First-principles data

rev-vdW-DF2 run on CH3NC(CH)O/Ru(10-11) finished: minimum bond length from adsorbed-species carbon to surface ruthenium = 2.07 Å, minimum bond length from adsorbed-species nitrogen to surface ruthenium = 2.11 Å, max. C-H bond length (adsorbate) = 1.11 Å, carbon–carbon bond length in the adsorbate = 1.47 Å, d_C–O of the adsorbed species = 1.22 Å, max. C-N bond length (adsorbate) = 1.48 Å